First-principles data

Within PBEsol, the (100) surface of EuTiO3Cl (C2/m) (9.3 Å film) is found to have an average nearest-neighbor distance ⟨dNN⟩ of 2.063 angstrom, a height difference between the highest and lowest nuclei in the film of 8.648 angstrom and a smallest interatomic separation of 1.779 angstrom.
Au incorporated on the Rh sublattice in HfRh₂Zn (Fm3̄m) (1 out of 16) was studied in optPBE-vdW, where its electronic density of states near the Fermi level (within about 0.4 eV) equals 0.438 states/eV per atom.
A neutral Ag vacancy defect in AgAt (F4̄3m) (At-rich environment, 32 atoms per supercell) was studied in PET-MAD-S 1.6 (machine-learned potential), where its ΔEf equals -0.75 eV.
Ni2Co3RuSi4 (P2/m) was studied in PBEsol, where its ΔHf equals -0.50 eV/atom.
A neutral Hf-on-Ti antisite in HfTiO4 (Pnc2) (24-atom cell, from the pure elements) was studied in HSE06 (remark: doubtful), where its ΔEf equals -1.07 eV.
Within r2SCAN+D3(BJ)-ATM, As incorporated on the O sublattice (site 1 of 6) in Zn₂BiVO₆ (P1̄) (1 out of 24) is found to have a substitutional energy of 6.23 eV.
Within r²SCAN, Na3Bi3ZrS8 (R-3m) is found to have a volume per atom of 24.7 A^3/atom.
The (110) surface of La5As4S (I4/mmm) (9.1 Å film) was studied in HSE06 (remark: doubtful), where its E_vac − EF equals 2.98 eV.
The (112̄0) facet of CuGaTe₂ (P3m1) (8.5 Å thick film) was studied in r²SCAN, where its electron affinity (EA) equals 4.02 eV.
Within PBEsol, Sr₂Pt₃PdAl₄ (P4̄m2) is found to have an electronic density of states near the Fermi level (within about 0.4 eV) of 0.508 states/eV per atom.
Pb₅SSe₂Te₂ (I4mm) was studied in LDA, where its calculated bandgap equals 0.54 eV.
Within HSE06, the (110) facet of MnCo₅Ga₄ (P4/mmm) (8.0 Å thick film) is found to have an electronic density of states near the Fermi level (within about 0.2 eV) of 0.244 states/eV per atom, a spin polarization near EF of 11.17 % and a maximum spin magnetic moment on a single atom of 4.014 μ_B.
Within r2SCAN+D3(BJ)-ATM, YRhPdZn (F4̄3m) is found to have a volume per atom of 16.8 A^3/atom.
Within LDA, the (110) facet of TiPt₂Cu (P4/mmm) (11.4 Å thick film) is found to have a calculated bandgap of 0.00 eV.
Within r²SCAN, Sb incorporated on the Te sublattice (site 4 of 5) in Sc₂Ge₂Te₅ (R3m) (1 out of 20) is found to have an electronic density of states near the Fermi level (within about 0.4 eV) of 0.179 states/eV per atom.
Within PBEsol, Ba₂Nb₂O₇ (C2/m) is found to have a volume per atom of 20.0 A^3/atom.
Within PBEsol, the (101̄0) facet of Zr₃PdAu₂Zn₃ (P6̄2m) (6.4 Å thick film) is found to have a surface formation energy of 1.98 J m-2.
The (110) facet of AgCu₉ (P4/m) (12.2 Å thick film) was studied in PBEsol+D3 (remark: doubtful: it includes the strain energy of another functional's geometry), where its surface formation energy equals 2.82 J m-2.
TaNb₂Mo₃ (Amm2) was studied in HSEsol, where its electronic density of states near the Fermi level (within about 0.2 eV) equals 0.586 states/eV per atom.
LaAuO₃ (P2₁/m) was studied in r²SCAN, where its direction-averaged hole mass mh (harmonic mean) equals 1.893 m₀.
Within HSE06, a film with its surfaces parallel to the (112̄0) planes of NaTiS₂ (film thickness ~10 Å) is found to have an electronic density of states near the Fermi level (within about 0.2 eV) of 0.242 states/eV per atom.
Ta incorporated on the Nb sublattice (site 2 of 3) in Nb₅Ir₇ (Pmm2) (20% Ta-doped) was studied in r²SCAN, where its lattice parameter along the a axis equals 2.828 angstrom, its lattice parameter b equals 13.70 angstrom, its lattice parameter c equals 4.825 angstrom, its mean dopant-site bond length (CN = 12) equals 2.820 angstrom and its volume change per atom equals 0.032 %.
Within PBEsol+DMFT, the (001) facet of RuAl₂ (I4/mmm) (4.2 Å thick film) is found to have a largest local d moment surviving at long times in the paramagnet of 0.133 μ_B, a max. d-shell μ_inst of 1.369 μ_B and a mass enhancement factor of 1.062.
Within LDA, ScBi₃Sb₂Te₉ (P3m1) is found to have a calculated largest gap near EF of 0.343 eV and a calculated gap between the highest occupied and lowest unoccupied levels of 0.343 eV.
Within MACE-MPA-0 (machine-learned potential), the (110) facet of Zr₅RuCo₄ (P4/mmm) (4.5 Å thick film) is found to have a surface formation energy of 1.45 J m-2.
The (100) surface of tetragonal CsAuBr3 perovskite (I4/mmm) (11.5 Å film) was studied in PBEsol, where its electron affinity (EA) equals 5.41 eV.
The (010) surface of Ti3Ru (Immm) (8.9 Å film) was studied in PET-OMAD-S (machine-learned potential), where its surface formation energy equals 2.07 J m-2.
Se substituting for Te in Zr6AlTe2 (P31m) (1 in 6) was studied in r2SCAN+SOC, where its electronic density of states near the Fermi level (within about 0.4 eV) equals 0.702 states/eV per atom.
Within SevenNet-0 (machine-learned potential), YSc₂N (R3̄m) is found to have a bulk modulus of 85 GPa.
Neutral Mo on the Ta site in Ta₂Mo₃ (I4/mmm) (25 atoms/cell) was studied in r²SCAN, where its greatest distance moved by any host atom equals 0.025 angstrom.
Hf incorporated on the La sublattice in La₂Pt₃Ga₄Al (P4̄m2) (1 out of 8) was studied in optPBE-vdW, where its electronic density of states near the Fermi level (within about 0.4 eV) equals 0.551 states/eV per atom.
The (110) facet of Ti₃TaCoAl₅ (P4mm) (4.0 Å thick film) was studied in HSE06, where its E_vac − EF equals 4.02 eV.